Q: What does r²SCAN+U give for O3-VNaO₂ (element: O, face: (1 0 -1))?
A: The E_f(V_O) at the surface is 5.85 eV.

Task: estimate the r²SCAN+U result for ferberite (WFeO₄) [P2/c].
Answer: E_f(V_O) at the surface 4.70 eV

Task: estimate the r²SCAN+U result for V₃CaO₈ [P2₁/m] (element: O).
Answer: E_f(V_O) at the surface 2.51 eV

Task: estimate the r²SCAN result for U₂O₅ [C2/c].
Answer: E_f(V_O) at the surface 4.05 eV

Task: estimate the r²SCAN+U result for Cu₂Sr₄O₇ [P2₁/c] (element: O).
Answer: E_f(V_O) at the surface 1.16 eV

Task: estimate the r²SCAN+U result for Sr2CoGe2O7 [P-421m] (element: O, face: (0 0 1)).
Answer: E_f(V_O) at the surface 3.34 eV

Task: estimate the r²SCAN+U result for CaCoGeO4 [Pnma].
Answer: E_f(V_O) at the surface 3.80 eV

Q: What does r²SCAN+U give for Mn₄Sr₇O₁₅ [P2₁/c] (element: O)?
A: The E_f(V_O) at the surface is 3.22 eV.

Q: What does r²SCAN+U give for Ni₇O₈ [Fm3̄m] (element: O)?
A: The E_f(V_O) at the surface is 2.18 eV.

Q: What does r²SCAN give for V₂SiO₅ [P1̄] (element: O)?
A: The E_f(V_O) at the surface is 4.99 eV.

Q: What does r²SCAN+U give for Mo9O26 [P2/c]?
A: The E_f(V_O) at the surface is 2.62 eV.

Q: What does r²SCAN give for SnTi₃O₈ [Cmmm] (element: O)?
A: The E_f(V_O) at the surface is 2.42 eV.

Task: estimate the r²SCAN result for Mo₃La₂O₁₂ [C2/c].
Answer: E_f(V_O) at the surface 4.27 eV

Task: estimate the r²SCAN result for NdTa3O9 [P21/m].
Answer: E_f(V_O) at the surface 5.60 eV

Q: What does r²SCAN+U give for VZrO₄ [P2/c]?
A: The E_f(V_O) at the surface is 4.24 eV.

Task: estimate the r²SCAN+U result for Fe₂NiO₄ [P4₁22] (element: O).
Answer: E_f(V_O) at the surface 1.57 eV